Calculated properties

AcGe3 (P63/mmc) was studied in DFT (r2SCAN), where its mass density equals 7.82 g/cm3, its cohesive energy of the solid equals 4.24 eV/atom and its DOS at EF equals 0.413 per eV per atom. Hf3B4Bi (P-6m2) was studied in DFT (r2SCAN), where its mass density equals 12.49 g/cm3, its energy relative to the most stable decomposition products equals 123 meV per atom, its cohesive energy of the solid equals 6.51 eV/atom and its DOS at EF equals 0.19 per eV per atom. Na3Li(C2O4)2 (P1) was studied in r2SCAN+rVV10, where its mass density equals 2.40 g/cm3, its energy relative to the most stable decomposition products equals 38 meV per atom and its cohesive energy of the solid equals 5.35 eV/atom. Within r2SCAN+rVV10, MgCu2I4 (P-3m1) is found to have a mass density of 5.28 g/cm3, an energy relative to the most stable decomposition products of 9 meV per atom and a cohesive energy of the solid of 2.90 eV/atom. Within DFT (r2SCAN), TaN (Pm) is found to have a mass density of 14.60 g/cm3, an energy relative to the most stable decomposition products of 28 meV per atom, a cohesive energy of the solid of 7.70 eV/atom and a DOS at EF of 0.08 per eV per atom. When TaN (hexagonal, P-62m) is measured, the cohesive energy is 7.8 eV per atom (atomization enthalpy at 298 K, thermochemical cycle). When TaN (phase not stated) is measured, the density is 14.1 g/cm³ (X-ray density). Within DFT (r2SCAN), W6Zn10Mg10ON24Te (P3) is found to have a mass density of 6.13 g/cm3, an energy relative to the most stable decomposition products of 48 meV per atom and a cohesive energy of the solid of 4.62 eV/atom. Within r2SCAN+rVV10, ordered InSe0.5S0.5 (P6_3mc) is found to have a mass density of 5.06 g/cm3, an energy relative to the most stable decomposition products of 13 meV per atom and a cohesive energy of the solid of 3.44 eV/atom. Ti6Re2Os3Hg5 (P-4m2) was studied in r2SCAN+rVV10, where its mass density equals 13.10 g/cm3, its energy relative to the most stable decomposition products equals 26 meV per atom, its cohesive energy of the solid equals 5.11 eV/atom and its DOS at EF equals 0.39 per eV per atom.